crystal & space group & case & theory & average DOS within approximately ±0.4 eV of the Fermi level [states/eV per atom] \\
\hline
ordered TiSi0.75Ge0.25 & Pmmm, No. 47 & - & GGA-PBE & 0.620 \\
hcp Ag & P63/mmc & neutral B interstitial, under -0.75% of biaxial strain in the (0001) plane, 36-atom cell & r²SCAN & 0.268 \\
Ta2V3Mn & R-3m, No. 166 & vanadium-site Fe, site fraction 1/12 & r²SCAN & 0.628 \\
rutile-type IrO2 & - & neutral N interstitial, 24-atom simulation cell & RPBE & 0.441 \\